Simulation summary

crystal & symmetry & theory & magnetic moment [μ_B/atom] \\
\hline
Cu$_{2}$O$_{4}$SiZn & C222 & hybrid DFT (HSE06) & 0.00 \\
CsHgScSe$_{3}$ & Pnma & r2SCAN+rVV10 & 0.00 \\